First-principles data

SevenNet-0 (machine-learned potential) predicts that Pd6Pt2In (Immm) has a polycrystalline shear modulus in the Voigt-Reuss-Hill approximation of 35.19 GPa, a Hill-averaged Young's modulus of 98.72 GPa, a largest normal-mode wavenumber at the simulation cell's Brillouin-zone center of 154.0 cm^-1, a mixing energy relative to Pt8In and Pd8In in the I4/mmm structure of -8.391 meV per atom, a Poisson's ratio (Voigt–Reuss–Hill average) of 0.403 and a polycrystalline longitudinal elastic wave velocity v_l of 4.063 km/s.
CHGNet 0.3.0 (machine-learned potential) predicts that SrFeO2Cl (C2/m) (remark: not the ground state) has a polycrystalline shear modulus in the Voigt-Reuss-Hill approximation of 15.30 GPa, a Hill-averaged Young's modulus of 41.46 GPa, a Poisson's ratio (Voigt–Reuss–Hill average) of 0.355, a polycrystalline longitudinal elastic wave velocity v_l of 4.272 km/s, a polycrystalline shear wave velocity of 2.025 km/s and an elastic Debye temperature θ_D of 255.2 K.